Simulation summary

According to HSE, substitutional carbon on the nitrogen site complexed with substitutional carbon on the nitrogen site in h-BN in P63/mmc, no. 194 (at the measured lattice, charge -1, spin 1/2, about C2v symmetry, nucleus: N with 3 B at 1.43 to 1.46 Å, 2.53 Å from the atom with the most spin, mean of 2 alike) has a ¹⁴N A-tensor eigenvalue of smallest magnitude of -0.22 MHz, a ¹⁴N A-tensor eigenvalue of intermediate magnitude of -0.57 MHz, a largest-magnitude principal component of the nitrogen-14 hyperfine interaction of 2.99 MHz and a core-polarization correction to the ¹⁴N Fermi-contact hyperfine coupling of -1.17 MHz.
At the rev-vdW-DF2 level, the MoO2Cl2* + SiCl3* → MoO2Cl* + SiCl4* step on the (110) surface of Mo5Si3 with Si termination (remark: this method puts whole depositions too far uphill) shows a reaction energy relative to isolated adsorbed species, without coadsorbate interactions of 0.83 eV.
According to r2SCAN+rVV10, a germanium adatom on aluminum (110) has a ΔE_ex (exchange with a surface atom) of 0.589 eV.
According to RPBE//rev-vdW-DF2, SiH2I2* dissociation to SiHI2* + H* over Si-precovered, Si-terminated NbSi2(10-12) (13.7 adatoms/nm²) (periodic surface cell of 1.53 square nanometres) (remark: not checked against measurements; the layer has a lower arrangement that the search missed) has a reaction energy relative to isolated adsorbed species, without coadsorbate interactions of -0.82 eV.
At the ωB97M-V//ωB97X-D3(BJ) level, gaseous Zr(iPr)3 (name: triisopropylzirconium) (remark: not checked against measurements) shows an EA_ad (rearranged anion structure) of 0.36 eV.
According to r2SCAN+rVV10, the band of the symmetric C-H stretch of CH3 bonded to Si (3 modes per cell) at the reacting site after the step O-H* + SiMe3(NMe2) → O-SiMe3* + HNMe2 on SiO2(101) (α-cristobalite, 4.9 single silanols/nm²) (slab model with a cell area of 1.6 nm²) (remark: the product may have lower forms) has a mean length of the bonds involved in the stretch of 1.095 angstrom and a longitudinal Cartesian force constant between the bonded atoms of 30.0 eV/Å².
According to r²SCAN, antimony substituted into the Σ9 (221)[1-10] symmetric tilt grain boundary of fcc copper (boundary decorated with one Sb atom per 0.39 nm², elongated along its normal at 0 K with the cross-section held fixed, bicrystal cell of 80 sites, smallest width 5.1 Å, interboundary distance 12 Å) (remark: not checked against measurements; usually a few % past an instability) has a σ_ideal (peak normal tensile stress) of 12.9 GPa.
At the optB86b-vdW on r2SCAN geometries level, substitutional chromium on the rhodium site in RhSi in Pnma, no. 62 (remark: not checked against measurements) shows a solution energy of Cr relative to bulk Cr and bulk Rh of 1.64 eV.
According to r²SCAN, an O atom (bonded to 1 In and 3 Zn; to 4 Zn without the defect; 2.95 Å from the defect) at an O vacancy (charge +2; the missing O was bonded to 1 In and 2 Zn; nearest metals Zn at 2.2 Å, In at 2.2 Å, Zn at 2.2 Å, Zn at 2.5 Å and Zn at 2.8 Å) in amorphous In-Zn oxide (In:Zn = 1:3) (remark: such values missed their lab check; a learned potential made the glass) has an oxygen-17 quadrupolar coupling C_Q of 1.69 MHz and an EFG asymmetry parameter η of 0.71.
According to r²SCAN, selenium on the nitrogen sublattice at a threading edge dislocation with b = 1/3⟨11-20⟩ in AlN in P63mc, no. 186 (Burgers vector 1/3⟨11-20⟩, line along [0001], glide plane (1-100), core structure: 4 ring, one defect per 10.0 Å of line) (remark: this method missed its lab check in Si; the clean core has a lower form, which was corrected for; the core shifts or is rebuilt, so it depends on the defects' spacing) has an E_b to the dislocation (q = +1, E_b > 0 attractive) of 3.46 eV and an E_b to the dislocation (q = 0, E_b > 0 attractive) of 5.38 eV.
According to LAK on r2SCAN geometries, an O atom (bonded to 4 In at 2.13 to 2.40 Å) in amorphous In-Zn-O with In:Zn = 1:1 (defect-free quenched configuration #6) (remark: such values missed their lab check; a learned potential made the glass) has an oxygen-17 quadrupolar coupling C_Q of 2.08 MHz.
At the PBEsol ΔSCF on r2SCAN geometries level, an oxygen vacancy defect complexed with an interstitial hydrogen atom in sinoite (Si2N2O) (charge +1, atom: O with 2 Si at 1.62 Å, 3.2 Å from the defect) (remark: such values missed their lab check; the H fills the vacancy) shows an O 1s core-level shift relative to the perfect crystal of 0.65 eV.
At the RPBE on r2SCAN geometries level, substitutional tantalum on the aluminum site in IrAl in Pm-3m, no. 221 (remark: not checked against measurements; may not be converged with the cell's size) shows a solution energy of Ta relative to bulk Ta and bulk Al of 1.73 eV.
At the PBEsol ΔSCF on r2SCAN+rVV10 geometries level, an O atom (bonded to C and Ti, and to Si of the surface; one of 3 alike) of intact adsorbed Ti(OMe)4 on CoSi2(111) (bare, Si-Co-Si termination) (surface coverage 0.91 nm⁻²) (remark: its lab check passed, but had no case like this) shows an O 1s core-level binding energy (CLBE, Fermi-level reference, aligned to one measured peak) of 532.92 eV.
At the r2SCAN+rVV10 level, a free-standing (100) film of 6 cation layers cut from α-PbO2-type (Pbcn) GeO2 (indexed on a 4.3 × 5.3 × 4.8 Å cell, with 3 H2O taken up on each face per 25 Å² cell) (remark: not checked against measurements; some molecules are loosely bound and turn easily; sensitive to the arrangement of H; the k-mesh can miss a band edge) shows a bulk-referenced EA on the higher-vacuum-level side of the slab of 4.58 eV and an E_ea relative to the bulk conduction-band edge (face with the lower vacuum energy) of 4.49 eV.
At the HISS level, oxygen vacancy near the interface of germanium (001) with HfO2 (interface 1: HfO2/top Ge(001) face, depth into amorphous HfO2: 2.4 Å, site coordination: 3 Hf) (remark: one site in one model; shallow levels aren't counted; a lower structure may be missing) shows a Fermi-level-independent charge state within the band gap of Ge of 2 e.